Compound & Symmetry & System & Theory & Remark & Surface energy [J/m2] \\
\hline
Mg2Y3In & P-3m1, No. 164 & (11-20) surface, 10.6 Å film & r2SCAN+SOC & - & 1.1 \\
RhIn4 & P4/mmm, No. 123 & (001) surface, 6.0 Å film & HSE06 & doubtful: it includes the strain energy of another functional's geometry & 0.7 \\
Ni2SnSb & P-6m2 & (11-20) surface, 3.9 Å film & HSE06 & doubtful: it includes the strain energy of another functional's geometry & 1.1 \\
TiAu2Zn2 & Cmcm, No. 63 & (001) surface, 4.3 Å film & r2SCAN & - & 1.1 \\
NbCo & Pnma, No. 62 & (010) surface, 4.0 Å film & PBEsol & - & 2.6 \\
Zr2Mo3Si4 & P2_1/c, No. 14 & (010) surface, 10.1 Å film & HSE06 & doubtful: it includes the strain energy of another functional's geometry & 2.4 \\
Ba6Sr2Pd & Fm-3m, No. 225 & (111) surface, 21.6 Å film & HSE06 & doubtful: it includes the strain energy of another functional's geometry & 0.3 \\
PdNi2Al3 & P4/mmm, No. 123 & (101) surface, 11.1 Å film & r2SCAN & - & 2.1 \\